Compound & Symmetry & System & Theory & Remark & Result \\
\hline
monoclinic ZrO$_{2}$ & - & O$_{i}$-Nb$_{Zr}$ pair, charge 0, spin 1/2, about C1 symmetry, nucleus: O with 3 Zr at 2.04 to 2.18 Å, 2.56 Å from the atom with the most spin & DFT-HSE06 & this charge is never the stable one & principal component of A(¹⁷O) with the smallest absolute value -2.05 MHz; principal component of A(¹⁷O) with the second-largest magnitude -2.11 MHz; ¹⁷O principal hyperfine coupling constant (largest in magnitude) -17.6 MHz; core spin-polarisation contribution to A$_{iso}$(¹⁷O) 4.11 MHz \\
reaction SiH3CH3* → CH3* + SiH3* on Si-terminated CoSi2(111) precovered with 5.4 CH3 per nm² & - & supercell area of 1.12 nm² & harmonic transition-state theory on r2SCAN+rVV10//rev-vdW-DF2 & the same calculation in rev-vdW-DF2 missed its lab check on clean surfaces' barriers; the surface itself rearranges; the layer rearranges into a lower form than its reference & base-10 logarithm of the per-site reverse rate constant in s⁻¹ at 300 °C and unit coverages -11.7 \\
single He atom on a freestanding 1H-MoTe$_{2}$ monolayer with one Te vacancy in the top surface & - & at the TS for diffusion through the layer & HSE06-D3(BJ) on r2SCAN+rVV10 geometries & - & net spin magnetic moment μ$_{s}$ 2 μ_B; largest opposing on-site moment, absolute value inside the PAW augmentation sphere 1.02 μ_B; magnitude of the largest atomic moment in its PAW sphere 1.42 μ_B; theoretical Γ–Γ electronic gap with 62 membrane atoms per supercell 0.96 eV \\
aqueous [Cr(NH3)(H2O)5]²⁺ & - & octahedral, quintet & B3LYP-D4/C-PCM with no outer waters & - & bond length r(O-H) at the H bearing the most positive charge 0.972 Å; vibrational ZPE 413.4 kJ/mol; number of atoms coordinated to Cr 6 \\
the gas-phase reaction HfCpCl3 + Si(OH)(OSiH3)3 → Hf(OH)Cl3 + Si(OSiH3)3(cyclo[CHCHCHCHCH]) & - & second reactant: a molecular model of a lone silanol; surface modeled: silica & transition-state theory with Eckart tunneling on ωB97M-V//ωB97X-D3(BJ) & not checked against measurements; another of the model's groups binds in the highest saddle, which may lie too low & log₁₀ reaction probability per collision (100 °C, high-pressure limit) -25.1; log₁₀ reaction probability per collision (200 °C, high-pressure limit) -21.8; log₁₀ reaction probability per collision (300 °C, high-pressure limit) -19.6; log₁₀ reaction probability per collision (400 °C, high-pressure limit) -18.0 \\
pristine copper (111) substrate & - & surface Cu atom (bonded to 9 Cu, and to O of the adsorbate; level with the adsorbate-free surface's top heavy atom; one of 5 alike) beside reacted HNO3 (split into NO2 (on Cu) and OH (on Cu)), θ = 1.14 nm⁻² & r2SCAN+rVV10 & other products may be lower & min. Cu-Cu bond distance 2.47 Å; maximum bond distance r$_{max}$(Cu–Cu) 2.64 Å; bond length between surface Cu and adsorbate O 2.00 Å \\
a single Ag adatom on bare InAs(110) & - & - & transition-state theory on r2SCAN+rVV10 & this method missed its lab check on barriers & adatom hop rate per path along the easy diffusion direction at 25 °C 2e+08 s⁻¹; adatom hop rate per path along the easy diffusion direction at 100 °C 1.2e+09 s⁻¹; adatom hop rate per path along the easy diffusion direction at 250 °C 9.2e+09 s⁻¹; adatom hop rate per path along the easy diffusion direction at 400 °C 2.8e+10 s⁻¹ \\
(Be, Sn) co-doped layered hexagonal GaN with 12.5% Be and 12.5% Sn on the cation sites, layers held flat & - & zero external stress, random alloy modelled by one Ga$_{36}$Be$_{6}$Sn$_{6}$N$_{48}$ SQS & DFT (LDA) & not checked against measurements & unit-cell parameter a 3.259 Å; lattice constant c 4.791 Å \\
CO$_{2}$ adsorbed on the Si/Ti termination of Ti$_{5}$Si$_{3}$(0001) & - & - & r2SCAN+rVV10//rev-vdW-DF2 & the same calculation in rev-vdW-DF2 missed its lab check; run without spin, with rev-vdW-DF2's change with spin added; the program warned about an electronic state & E$_{ad}$ (negative = bound) -2.46 eV; formation energy referenced to gas-phase H$_{2}$O, CH$_{4}$ and H$_{2}$ -0.13 eV \\
rearranged form of amorphous InGaZnO4 with OH, then modified (added HCl: 1.7 per nm²) & - & recoil ejection of Cl from the surface, kick along the outward normal to the Cl atom, which has 1 Cl-Ga bond to the surface and is outermost, 1.16 nm² cell at 0 K & r2SCAN+rVV10 on r2SCAN geometries & not checked against measurements; a learned potential made the glass & unrelaxed binding energy of Cl (cost of removal as a neutral atom, all atoms fixed) 4.70 eV \\
Al$_{2}$O$_{3}$ on InGaZn$_{4}$O$_{7}$ (both amorphous) & - & Zn atom (bonded to 4 O at 1.92 to 2.02 Å; 4.3 Å from the defect's centre; 5.1 Å into the amorphous InGaZn4O7 from the interface) at N on O's site with added H (charge +3; spin moment 1 μB; 5.8 Å into the amorphous InGaZn4O7 from the interface) in a stack & r2SCAN ΔSCF on HSE06 geometries & atoms' shifts narrowly missed their lab check; one small model of the interface; the mean of any spin-split line; includes a wider rearrangement of the stack; atoms move off their sites & XPS binding-energy shift of Zn 2p from the same atom's defect-free value 0.84 eV \\
Hf$_{0.5}$Zr$_{0.5}$O$_{2}$ with the monoclinic P21/c structure, Zn acceptors on 3.12% of the cation sublattice, O-site vacancies (1.56%) providing charge compensation & - & on a (001) polar-phase template at 0% epitaxial strain, in its own energetically favored orientation, one Zr$_{16}$Hf$_{15}$ZnO$_{63}$ quasirandom configuration & r2SCAN+rVV10 & not checked against measurements & relative energy with respect to the ferroelectric Pca2_1 film -32.4 meV per formula unit \\
hydroxylated ($\bar{1}$11) surface of monoclinic HfO$_{2}$ (2.3 terminal OH/nm², 2.3 bridging OH/nm², 2.3 H$_{2}$O/nm²) & - & surface Hf atom (bonded to 6 O, and to N of the adsorbate; 1.9 Å below the adsorbate-free surface's top heavy atom) beside the adsorbed product of the step O-H* + SiH2(NEt2)2 → O-SiH2(NEt2)* + HNEt2, θ = 0.76 nm⁻² & HSE06 ΔSCF on r2SCAN+rVV10 geometries & its lab check passed, but had no case like this; its calibration, in a metal, may not carry over; the product may have lower forms; less sure for a transition metal in a compound & Hf 4f7/2 core-level binding energy (CLBE, from the surface's pre-adsorption vacuum level, aligned to one measured peak) 21.22 eV \\
the reaction Si3H8* → SiH3SiH2* + SiH3* on Ni/Si-terminated NiSi(111) precovered with 6.9 Cl per nm² & - & 1.16 nm² cell & r2SCAN+rVV10//rev-vdW-DF2 & the same calculation in rev-vdW-DF2 missed its lab check on clean surfaces' barriers & E$_{a}$ of the reverse step, with the products adsorbed apart as the reference 2.95 eV; apparent activation barrier, referenced to the gas-phase reactant 1.41 eV \\
ordered Hf$_{0.5}$Zr$_{0.5}$O$_{2}$ & #7 & H$_{i}$-Ta$_{Hf}$ pair, polar orthorhombic phase, Hf and Zr in alternate (001) planes, charge 0, atom: Zr with 7 O at 2.05 to 2.36 Å and 1 H at 2.15 Å, 2.2 Å from the defect & r2SCAN ΔSCF & such values missed their lab check, which had only other elements & Zr 3d binding energy shift with respect to the pristine bulk 0.01 eV; initial-state Zr 3d binding-energy shift with respect to the pristine crystal 0.17 eV; final-state contribution to the Zr 3d core-level shift relative to the perfect crystal -0.16 eV \\
a Si vacancy near the interface of SiO2 on Si0.5Ge0.5(001) strained to Si & - & 2.2 Å into the Si0.5Ge0.5 from interface 1, at a site bonded to 2 Ge + 2 Si & TASK & one site in one model; shallow levels aren't counted & stable charge state at the VBM of Si$_{0.5}$Ge$_{0.5}$ 0.00 e; favored charge state under n-type-limit conditions, E$_{F}$ = E$_{C}$ of Si$_{0.5}$Ge$_{0.5}$ -2 e \\